Ta2TiMoC2 in P3m1, no. 156 was studied in r2SCAN, where its electronic DOS in a window of about ±0.4 eV centered on the Fermi energy equals 0.483 states/eV per atom.
The (010) surface of Al6As5P in Cm (12.1 Å film) was studied in PBE+D3 (remark: doubtful: it includes the strain energy of another functional's geometry), where its surface energy equals 0.90 J m⁻².
Within PBE, germanium at the gallium position (Ge_{Ga}) (site 2 of 2) in GaAl2N3 in Cm, no. 8 (site fraction 1/6) is found to have a substitution energy of 2.74 eV.
The (100) facet of In3AsSb2 in I-4m2, no. 119 (d_slab = 9.1 Å) was studied in PET-MAD-S 1.6 (machine-learned potential), where its surface energy equals 0.47 J m⁻².
MnCoPtNi in Imma, no. 74 was studied in r2SCAN, where its electronic DOS in a window of about ±0.4 eV centered on the Fermi energy equals 0.663 states/eV per atom, its spin polarisation near the Fermi level equals -38.83 % and its max. atomic spin moment ms equals 3.606 μ_B.
Within PBEsol, MgMn6SnGe5 in P-6m2 is found to have a formation energy from the elements of -0.16 eV per atom.
Lithium at the silver position (Li_{Ag}) (site 1 of 4) in AgAl in P3m1, no. 156 (site fraction 1/16) was studied in r2SCAN, where its electronic DOS in a window of about ±0.4 eV centered on the Fermi energy equals 0.309 states/eV per atom.
Within PBE+D3(BJ), a sheet of MoSTe in Cm (2 layers) is found to have a calculated minimum direct band gap of 1.129 eV.
The (11-20) facet of B2NP in R3m, no. 160 (d_slab = 8.7 Å) was studied in PBE, where its surface energy equals 0.39 J m⁻².
In experiments on HgS (phase not stated), the ionisation energy is 5.9 eV (photoelectric threshold). Within PBE, the (10-10) facet of wurtzite HgS (d_slab = 11.0 Å) is found to have an IP of 5.58 eV.
The (10-10) facet of ordered Ba2Hg0.5Cd0.5Sn in R-3m, no. 166 (d_slab = 3.5 Å) was studied in PBE, where its average nearest-neighbor distance equals 3.367 Å, its slab thickness between the outermost nuclei equals 2.893 Å and its minimum distance between any two atoms equals 3.248 Å.
Cs4Au6S5 in P31m, no. 157 was studied in HSE06@PBE, where its calculated largest energy gap near the Fermi level equals 3.118 eV and its calculated energy gap between occupied and unoccupied states equals 3.118 eV.
Within r2SCAN, an ultrathin sheet of ordered GaTe0.5Se0.5 (remark: doubtful) is found to have an IP of 5.45 eV.
The (11-20) facet of ordered Si0.5Ge0.5 in P3m1, no. 156 (4.0 Å film with H-terminated surfaces) was studied in r2SCAN, where its IP equals 5.14 eV.
Within r2SCAN, gallium at the germanium position (Ga_{Ge}) (site 6 of 7) in ordered Sn0.125Ge0.875 in R3m, no. 160 (site fraction 1/28) is found to have an electronic DOS in a window of about ±0.4 eV centered on the Fermi energy of 0.090 states/eV per atom.
Within LDA, Re2WO9 in P-3m1, no. 164 is found to have a formation energy from the elements of -2.13 eV per atom.